Q: What does r2SCAN give for an N dangling bond (backed by three Ga) with added F near the interface of Si3N4 on the polar faces of GaN (1.0 Å into the GaN from interface 2, the N face, (000-1), of GaN against Si3N4) (remark: one site in one model; the site was built around H, so may be tight; a lower structure may be missing; a nearby site is lower; a lower state of another sort isn't counted; not checked against measurements)?
A: The binding energy (positive if bound) relative to interstitial F 4.9 Å into the GaN (Fermi level at the VBM of GaN) is 2.28 eV.